Computed values

the study of a defect (r2SCAN+rVV10, against HSE06's band edges) predicts that interstitial S in SrSbSe2F [P4/nmm] has a defect's formation energy in mid-gap, under the growth that favours it of 0.34 eV and an interstitial's formation energy in mid-gap, from its element of 0.01 eV.